Computed values

Task: estimate the DFT (r2SCAN) result for a defect pair of Ti incorporated on the Al sublattice and O incorporated on the N sublattice in wurtzite AlN (P63mc) (lowest formation energy configuration for each q) (remark: not checked against measurements).
Answer: lowest eigenvalue of the elastic dipole tensor in charge state +1, with the Fermi level at the VBM (positive for lattice expansion) 3.0 eV, intermediate principal component of the defect elastic dipole in charge state +1, Fermi energy at the valence-band maximum, positive for a defect that expands the host 4.2 eV and largest principal elastic dipole component, q = +1, Fermi level referenced to and set at the VBM (positive sign for lattice dilation) 6.5 eV

Task: estimate the DD-r2SCAN result for a defect pair of Ti incorporated on the Si sublattice and Mg incorporated on the Si sublattice in 4H-SiC (lowest formation energy configuration for each q) (remark: the spin is unsure; not checked against measurements).
Answer: P_min (q = 0), lowest principal value of the elastic dipole tensor P_ij (P > 0 for expansion) 16.2 eV, middle principal value of the elastic dipole tensor P_ij at q = 0 (positive = expands the crystal) 19.1 eV and largest eigenvalue of the defect force-dipole tensor at charge 0 (positive when the defect expands the lattice) 21.1 eV

Q: What does DFT (r2SCAN) give for a defect pair of Ti incorporated on the Hf sublattice and Al incorporated on the Hf sublattice in ferroelectric orthorhombic HfO2 (lowest formation energy configuration for each q) (remark: the pair may not be bound; the supercell may bias an open shell's anisotropy; not checked against measurements)?
A: The lowest eigenvalue of the elastic dipole tensor in charge state -3, with the Fermi level at the VBM (positive for lattice expansion) is -1.3 eV, the intermediate principal component of the defect elastic dipole in charge state -3, Fermi energy at the valence-band maximum, positive for a defect that expands the host is 2.7 eV and the largest principal elastic dipole component, q = -3, Fermi level referenced to and set at the VBM (positive sign for lattice dilation) is 11.6 eV.

Task: estimate the DFT (r2SCAN) result for Mn on Ga's site next to O on N's site in wurtzite GaN (P63mc) (in its lowest form at each charge) (remark: not checked against measurements).
Answer: lowest eigenvalue of the elastic dipole tensor in charge state +1, with the Fermi level at the VBM (positive for lattice expansion) -4.3 eV, intermediate principal component of the defect elastic dipole in charge state +1, Fermi energy at the valence-band maximum, positive for a defect that expands the host 5.3 eV and largest principal elastic dipole component, q = +1, Fermi level referenced to and set at the VBM (positive sign for lattice dilation) 6.6 eV

Task: estimate the hybrid DFT (HSE06) result for N on O's site next to N on O's site in monoclinic ZrO2 (P21/c) (in its lowest form at each charge) (remark: the spin is unsure; the supercell may bias an open shell's anisotropy; not checked against measurements).
Answer: lowest eigenvalue of the elastic dipole tensor in charge state +2, with the Fermi level at the VBM (positive for lattice expansion) 2.1 eV, intermediate principal component of the defect elastic dipole in charge state +2, Fermi energy at the valence-band maximum, positive for a defect that expands the host 5.4 eV and largest principal elastic dipole component, q = +2, Fermi level referenced to and set at the VBM (positive sign for lattice dilation) 11.4 eV

Task: estimate the DFT (r2SCAN) result for a defect pair of an O vacancy and Al incorporated on the Si sublattice in HfSiO4 (I41/amd) (lowest formation energy configuration for each q) (remark: the supercell may bias an open shell's anisotropy; not checked against measurements).
Answer: P_min (q = 0), lowest principal value of the elastic dipole tensor P_ij (P > 0 for expansion) -0.3 eV, middle principal value of the elastic dipole tensor P_ij at q = 0 (positive = expands the crystal) 0.8 eV and largest eigenvalue of the defect force-dipole tensor at charge 0 (positive when the defect expands the lattice) 7.0 eV

Task: estimate the hybrid DFT (HSE06) result for a defect pair of S incorporated on the O sublattice and As incorporated on the Si sublattice in alpha-quartz SiO2 (lowest formation energy configuration for each q) (remark: not checked against measurements).
Answer: lowest eigenvalue of the elastic dipole tensor in charge state +1, with the Fermi level at the VBM (positive for lattice expansion) -1.5 eV, intermediate principal component of the defect elastic dipole in charge state +1, Fermi energy at the valence-band maximum, positive for a defect that expands the host 1.4 eV and largest principal elastic dipole component, q = +1, Fermi level referenced to and set at the VBM (positive sign for lattice dilation) 7.8 eV

Q: What does hybrid DFT (HSE06) give for a defect pair of Ga incorporated on the Ge sublattice and Ga incorporated on the Ge sublattice in argutite (GeO2) (lowest formation energy configuration for each q) (remark: the pair may not be bound; not checked against measurements)?
A: The lowest eigenvalue of the elastic dipole tensor in charge state -2, with the Fermi level at the VBM (positive for lattice expansion) is 10.3 eV, the intermediate principal component of the defect elastic dipole in charge state -2, Fermi energy at the valence-band maximum, positive for a defect that expands the host is 10.9 eV and the largest principal elastic dipole component, q = -2, Fermi level referenced to and set at the VBM (positive sign for lattice dilation) is 13.5 eV.